Computed values

Crystal  Space group  Method  Result
CuGeU  P-6m2  r2SCAN  U-6d N(EF) per eV per U atom 0.44; U-5f N(EF) per eV per U atom 1.45; Cu-3d N(EF) per eV per Cu atom 0.087; Ge-4s N(EF) per eV per Ge atom 0.009; Ge-4p N(EF) per eV per Ge atom 0.18
Ru2Si2Zr  I4/mmm  r2SCAN  Zr-4d N(EF) per eV per Zr atom 0.47; Ru-4d N(EF) per eV per Ru atom 0.37; Si-3p N(EF) per eV per Si atom 0.10